formula  symmetry  case  functional  remark  total spin moment m_s of the cell [Bohr magnetons]  largest local magnetic moment (spin contribution) [Bohr magnetons]
MoBiF6  R-3  neutral point defect Mo_Bi, simulation box of 32 atoms  optB88-vdW  -  15  2.652
MgCd2Se3  P1  Bi substituting for Se (site 1 of 6), 1 in 12  GAM  doubtful: the moment doesn't fit the electron count, so bands are partly filled on this k-mesh  0.776  0.244
MgVO2  I4_1/amd  point defect Mo_V, substituted fraction x = 1/8  DFT-r2SCAN  -  1  2.310
MgCdZn6Se8  P-4m2  neutral point defect V_Zn (site 1 of 2), simulation box of 32 atoms  DFT-PBEsol  doubtful: the moment doesn't fit the electron count, so bands are partly filled on this k-mesh  0.883  0.102
BaCaBiBr  R-3m  neutral point defect Ca_Bi, simulation box of 32 atoms  r2SCAN+D3(BJ)-ATM  -  1  0.235
LaIr2O6  P-31m  neutral point defect V_Ir, simulation box of 27 atoms  HSE12s  doubtful  6  1.449
L12 Pd3Sn  Pm-3m  Mn substituting for Pd, 1 in 24  DFT-PBEsol  doubtful: the moment doesn't fit the electron count, so bands are partly filled on this k-mesh  4.111  3.864
germanium diiodide (GeI2)  R-3m  point defect Te_I (site 2 of 3), x_Te = 16.7%  r2SCAN+rVV10  doubtful  0.469  0.119